Calculated properties

Compound & Symmetry & Case & Functional & Remark & Result \\
\hline
rhombohedral HgRb₄P₂ & #166 & - & PET-OMAD-S (machine-learned potential) & - & formation energy -0.35 eV/atom \\
tetragonal SnZrSr₂O₆ & #127 & - & rigid-ion Morse (force field) & - & highest zone-centre vibration of the computed cell 925.8 cm⁻¹; energy relative to the I4/m order 0.857 meV/atom \\
orthorhombic osmium diboride & #59 & at 4 GPa & r²SCAN & - & longest distance from B to its first shell of neighbours 1.897 Å; change in volume -1.195 % \\
In2GaAlN4 & P3m1 & at 9 GPa & GGA-PBE & - & lattice constant a 3.301 Å; lattice constant c 10.89 Å; density 6.178 g/cm³; mean distance to the nearest neighbour 1.958 Å; shortest distance from Al to its first shell of neighbours 1.847 Å; longest distance from Al to its first shell of neighbours 1.977 Å \\
tetragonal SnTi₂SrS₆ & #123 & - & r²SCAN & - & density of states within about 0.2 eV of the Fermi level 0.216 states/eV per atom \\
orthorhombic PbBaAsI & #25 & - & PW91 & - & volume 51.0 Å³/atom \\
Rb2AgSbCl6 & Fm-3m & on the lattice of Cs2AgSbCl6 & GGA-PBEsol & - & mean distance to the nearest neighbour 2.859 Å; mean distance from the Rb site to its 12 nearest neighbours 3.736 Å \\
orthorhombic Ni₂CoFe & #25 & -0.5% uniaxial strain along [001] & MEAM (force field) & - & energy relative to the unstrained cell 0.171 meV/atom; uniaxial stress, positive in tension -0.975 GPa \\
GaAlAs2 & Pmc21 & - & PBE+D4 & - & volume 22.8 Å³/atom \\
trigonal InNiCo & #156 & - & PET-OMat-S (machine-learned potential) & without LO-TO splitting & highest zone-center phonon frequency 236 cm-1 \\
Fe2Pt3Ni & P2/m & +1.5% shear strain between [001] and [010] & EAM (force field) & - & energy relative to the unstrained cell 0.498 meV/atom; shear stress 0.835 GPa \\
tetragonal MoZrO₅ & #107 & - & LAK & - & calculated smallest direct gap 1.338 eV \\
Li2PbPBi & P4mm & - & GGA-PBE & - & calculated band gap 0.00 eV \\
AlCo6P4 & P-6m2 & - & GGA-PBEsol & - & volume 10.9 Å³/atom \\
TiSTe & - & free-standing 2D crystal, +2% biaxial strain in its plane & r²SCAN & doubtful & electron affinity 5.00 eV \\
monoclinic Al₃In₅N₈ & #12 & +1% biaxial strain in the (010) plane, other dimensions held & SevenNet-l3i5 (machine-learned potential) & - & energy relative to the unstrained cell 3.266 meV/atom; mean in-plane stress, positive in tension 4.517 GPa \\
SnSSe & - & free-standing 2D crystal & HSE & - & calculated band gap 1.68 eV \\
hexagonal MoTiS₄ & #187 & - & r2SCAN+D3(BJ) & - & volume 18.4 Å³/atom \\
monoclinic AlGaIn₂As₄ & #6 & - & SevenNet-l3i5 (machine-learned potential) & - & volume 26.6 Å³/atom \\
trigonal ZnCdTe₂ & #156 & - & GGA-PBE & - & volume 32.7 Å³/atom \\
tetragonal PdCo₄Fe₅ & #83 & - & GGA-PBEsol & - & density of states within about 0.2 eV of the Fermi level 0.950 states/eV per atom; spin polarisation near the Fermi level -70.06 %; largest spin moment on one atom 2.740 μB \\
hexagonal Ni₆MgP₄ & #187 & - & GGA-PBE & - & formation energy -0.53 eV/atom \\
tetragonal Co₂EuSi₂ & #139 & -3% biaxial strain in the (001) plane & LDA (VWN) & doubtful & density of states within about 0.2 eV of the Fermi level 0.845 states/eV per atom; spin polarisation near the Fermi level 43.93 % \\
SrAl2ZrO6 & R32 & - & rigid-ion Morse (force field) & without LO-TO splitting & highest zone-center phonon frequency 903 cm-1 \\